Q: What does r2SCAN meta-GGA give for InZnAsSe (R3m)?
A: The formation enthalpy is -0.6 eV/atom.